Compound; Space group; System; Method; Remark; Result
monoclinic ZrO2; P2_1/c; Ir_Zr, charge +3, spin 2, about C1 symmetry, nucleus: O with 1 Ir at 1.86 Å and 2 Zr at 2.20 to 2.26 Å, 1.86 Å from the atom with the most spin; PBEsol on HSE06 geometries; not a gapped ground state in this method; "a_iso(¹⁷O) -3.19 MHz; anisotropic ¹⁷O hyperfine coupling constant b (A∥ = a + 2b) 5.94 MHz; ¹⁷O NQCC -4.36 MHz; local spin population from Voronoi analysis 0.309 electrons"
zinc-blende Si0.5Ge0.5; F-43m; Tc_Si, an ordered alloy, charge 0, spin 1/2, about D2d symmetry, nucleus: Si with 4 Ge at 2.40 to 2.41 Å, 3.93 Å from the atom with the most spin, mean of 4 alike; DD-PBE0 on HSE06 geometries; -; local spin population from Voronoi analysis 0.021 electrons
uncovered W(110) surface; -; "reaction TiCl3* → TiCl2* + Cl* (further dissociation; following TiCl4 → TiCl3* + Cl*; the grafted Ti is bonded to four W of the surface), 1.13 nm² slab cell"; r2SCAN+rVV10; the starting surface has a lower form; zero-point energy correction to the reaction energy 0.01 eV
antipolar orthorhombic Pbca Hf0.5Zr0.5O2 with a barium cation fraction of 6.25% and a compensating oxygen-vacancy concentration of 3.12% of O sites; -; in-plane lattice fixed to the polar phase's (111) plane at -2% biaxial strain, most stable orientation of this phase, one Hf15Zr15Ba2O62 special quasirandom structure; r2SCAN+rVV10; -; "mean Ba charge state from Bader partitioning, positive for electron loss 1.54 e; mean Hf charge state from Bader partitioning, positive for electron loss 2.71 e; mean Zr charge state from Bader partitioning, positive for electron loss 2.67 e; mean O charge state from Bader partitioning, positive for electron loss -1.35 e"
AlN(0001)-2×2, N adatom structure, H-covered; -; "reaction GeH4(g) + H* → GeH3* + H2(g) (exchange with a surface group; the molecule's H atom bonds to the surface group's H atom, and the rest of the molecule stays on the surface) at a surface N adatom, 1.00 nm² slab cell"; r2SCAN+rVV10; "not checked against measurements; the product isn't quite the equation's"; ΔE‡_rev (adsorbed products) 0.26 eV
one Co atom on free-standing monolayer 1T-PtSe2 with one Pt vacancy; -; -; r2SCAN+rVV10; "not checked against measurements; the top is a crossing of two electronic states; a trap on the path costs more to leave; from below, a trap on the path costs more to leave; leaving the opening costs more; this method shows no barrier at that structure"; out-of-plane diffusion barrier across the sheet from the top side, from the landing site -0.03 eV
attack of the F⁻ ion on Si(SiH3)3–Br (a cluster mimicking halogen-etched silicon) with Si–Br bond cleavage under aqueous conditions; -; 1 further explicit water, etchant at 1 mol/L, associative path; LC-ωPBE-D3(BJ)/SMD//B3LYP-D4; "this method missed its lab check; with so few waters the separated reactants lie too high, so the etchant seems too reactive"; "Gibbs free energy of the reactant complex relative to the separated reactants at 25 °C 29.1 kJ mol⁻¹; Gibbs free energy of the intermediate (adduct) relative to the separated reactants at 25 °C -64.4 kJ mol⁻¹; Gibbs energy ΔG of the post-reactive complex relative to the reactants at infinite separation (25 °C) -70.2 kJ mol⁻¹"
ZnSe; -; Ti_Zn, charge state +2; r²SCAN; -; "Se Bader charge (mean of 4 atoms, 2.4 Å from defect centre) -0.86 e; Zn Bader charge (mean of 11 atoms, 4.1 Å from defect centre) 0.80 e"
a free-standing (001) film of 6 cation layers cut from polar orthorhombic (Pca21) Hf0.5Zr0.5O2; -; polar axis c, Hf and Zr in alternate planes, 1×2 cell, with 2 × (OH⁻ added on the positive face and H⁺ added on the negative face), doped with 2 Dy for Hf and 1 O vacancy per 53 Å² cell, dopants in the outermost cation layer at the polarization's positive face; one-shot HSE06 on r2SCAN+rVV10 orbitals and geometries; "not checked against measurements; includes a lasting rearrangement of the host; sensitive to the arrangement of H; the k-mesh can miss a band edge; 4f levels left out"; "ionization energy at the positive polar face 7.20 eV; IP (P⁻ surface) 6.42 eV; electron affinity E_vac − EC on the side with positive bound polarization charge 2.09 eV; electron affinity of the negative polar surface 1.31 eV; calculated energy gap (counting any surface states) 5.11 eV"
amorphous Ga-Zn-O with Ga:Zn = 1:2; -; "O atom (bonded to 1 Ga and 3 Zn; 3.16 Å from the defect) at an O vacancy holding one H (charge -1; as H on metal; the missing O was bonded to 1 Ga and 3 Zn; nearest metals Zn at 1.8 Å, Zn at 1.9 Å, Ga at 2.3 Å, Zn at 2.4 Å and Zn at 3.3 Å)"; HSE06 on r2SCAN geometries; "such values missed their lab check; a learned potential made the glass; metals trap two of the electrons, and in HSE06 such forms are almost never as stable as charge +1; includes a lasting rearrangement of the glass"; ¹⁷O quadrupolar coupling constant C_Q -3.75 MHz
hydroxylated w-ZnO(10-10) (3.0 terminal OH, 3.0 bridging OH and 3.0 H2O per nm²); -; reaction O-H* + SiCl4 → O-SiCl3* + HCl (first ligand exchange), 1.34 nm² slab cell; rev-vdW-DF2//r2SCAN+rVV10; not checked against measurements; "adsorption energy of the reactant before it reacts (negative values mean binding) -0.50 eV; reaction energy for the lowest-energy site found, between separated reactants and separated products -0.64 eV; energy change from separated reactants to products still adsorbed on the surface 0.08 eV"
orthorhombic Sb2Se3; Pnma; P_Se, 4c site, 3-fold coordinated by antimony, average site–Sb distance 2.87 Å; HSE; -; "nearest-neighbour distance dNN of P (neighbour: Se), charge +1 2.31 Å; off-center displacement of P (charge state +1) 0.69 Å; nearest-neighbour distance dNN of P (neighbour: Sb), charge -1 2.58 Å; off-center displacement of P (charge state -1) 0.05 Å"
the reaction SiHI3* → SiI3* + H* on Si-terminated ZrSi2(021) (axes c < a < b); -; -; rev-vdW-DF2; "this method missed its lab check; the path may rise further; only an estimate, as no saddle converged"; "activation energy (Ea) relative to the adsorbed reactant state 0.13 eV; saddle-point energy with respect to the gaseous reactant -0.69 eV"
orthorhombic TiSi2; Fddd; freestanding 0.62 nm (010) film, a the smallest lattice constant and c the largest, thickness 9 atomic layers, Si outermost on each face with the cut 0.72 Å above the next Ti layer, ordered one-sided adsorption of 4.9 F atoms per square nanometer on top, conduction parallel to [10-1] at 300 K; RPBE on rescaled r2SCAN geometries; not checked against measurements; "ballistic conductance per unit width at E − EF = -0.2 eV 3.14 G₀/nm; ballistic conductance per unit width at E − EF = -0.1 eV 2.47 G₀/nm; ballistic conductance per unit width at E − EF = +0.1 eV 2.49 G₀/nm; ballistic conductance per unit width at E − EF = +0.2 eV 3.12 G₀/nm"
tetragonal Nb4N3; I4/mmm; potassium diffusion by exchange with a vacancy, Nb-substitutional, in a pair with V_Nb, rich limits at Δμi = 0 or zero vacancy formation energy, whichever is reached first, without other compounds; optB86b-vdW on r2SCAN geometries; "the same calculation in r2SCAN missed its lab check; diffusion in real samples may be far faster"; "Ea for diffusion, equilibrium cv, Nb-rich 5.42 eV; Ea for diffusion, equilibrium cv, N-rich 3.41 eV"
polar orthorhombic (Pca21) Hf0.25Zr0.75O2 with Ge on 3.12% of the cation sites; -; unstressed, one Zr24Hf7GeO64 SQS, uniform polarization inversion, polar → tetragonal → reversed polar; LDA; not checked against measurements; "ferroelectric switching energy barrier 30.0 meV per formula unit; energy of the switched state relative to the initial state, with the dopant sites unchanged 0.2 meV per formula unit; ferroelectric polarization Ps along c, half of the total reversal 2P_s 52.6 μC/cm2"
metathesis reaction SnHCl3 + SiH4 → SnH2Cl2 + SiH3Cl in the gas phase; -; -; transition-state theory with Eckart tunneling on ωB97M-V//ωB97X-D3(BJ); not checked against measurements; "high-pressure-limit log₁₀(reaction efficiency per collision) at 100 °C -23.8; high-pressure-limit log₁₀(reaction efficiency per collision) at 200 °C -19.5; high-pressure-limit log₁₀(reaction efficiency per collision) at 300 °C -16.8; high-pressure-limit log₁₀(reaction efficiency per collision) at 400 °C -14.8"
bond scission step Si3H8* → SiH3SiH2SiH2* + H* on the Ni/Si-terminated (111) facet of NiSi at an initial coverage of 6.9 Cl* per nm²; -; simulation cell of 1.16 nm² in the surface plane; RPBE//rev-vdW-DF2; the layer rearranges into a higher form than its reference, and a lower one may exist; reverse barrier referenced to the products adsorbed separately 0.46 eV
reaction Ni(tmeda)Cl* → NiCl* + tmeda* on Al-terminated Ni2Al3(10-11); -; tmeda: tetramethylethylenediamine; optB88-vdW//rev-vdW-DF2; "the same calculation in rev-vdW-DF2 missed its lab check; the saddle is mainly another motion than the bond's breaking"; activation energy (Ea) relative to the adsorbed reactant state 0.60 eV
near-interface Si dangling bond with three C back-bonds at SiO2/4H-SiC(1-100); -; 0.2 Å into the 4H-SiC from interface 1, total charge 0, reaction: Si• + HF → Si-F + H; HISS; "one path at one site in one model; the released atom ends up bonded, not free; the products have a lower arrangement; not checked against measurements"; reaction energy ΔEr (EFS − EIS) 0.13 eV
GaSb; F-43m; Ge on Sb's site at the Ga core of the 90° Shockley partial, Burgers vector 1/6⟨112⟩, line along ⟨110⟩, glide plane (111), core structure: glide set, with the double-period reconstruction, one defect per 17.3 Å of line; r²SCAN; "this method missed its lab check in Si; only the best place tried, as it's hardly bound or is repelled; includes the potential of a charged line, which depends on the cell"; segregation energy to the dislocation for charge state -1, sign chosen so that positive means attraction -0.18 eV
4H-SiC; -; Sc_Si–C_i pair, 4H polytype, charge -2, spin 1/2, on the quasi-cubic site of Si, about Cs symmetry, nucleus: Si with 4 C at 1.73 to 1.88 Å, 1.73 Å from the atom with the most spin, mean of 2 alike; HSE; -; "local spin population from Voronoi analysis 0.025 electrons; s-projected spin magnetization within the atom's PAW sphere -0.001 electrons; integrated p spin density inside the atomic PAW sphere -0.001 electrons; Nd↑ − Nd↓ in the atom's PAW sphere 0.011 electrons"
non-crystalline In–Ga–Zn oxide with [In]:[Ga]:[Zn] = 3:1:1; -; "H atom (neighbours In at 1.81 Å (which has 4 O), In at 1.86 Å (4 O); nearest O at 2.15 and 2.73 Å) at interstitial H (charge -1; as H on metal; nearest metals In at 1.8 Å, In at 1.9 Å, In at 3.1 Å, In at 3.3 Å and Ga at 3.4 Å)"; LAK on r2SCAN geometries; "such values missed their lab check, which had only other elements; a learned potential made the glass; usually not the lowest form at this charge"; "²H quadrupole coupling constant C_Q 0.064 MHz; quadrupolar asymmetry parameter ηQ 0.31"
an As dangling bond (backed by two Ga) with added SH near the interface of Al2O3 on As-terminated GaAs(001); -; 0.7 Å into the GaAs from interface 1, the upper As-terminated (001) face of GaAs against Al2O3; r²SCAN; "one site in one model; the site was built around H, so may be tight; a lower structure may be missing; not checked against measurements"; binding energy (positive if bound) relative to a free SH radical, charge +1 before and after 1.07 eV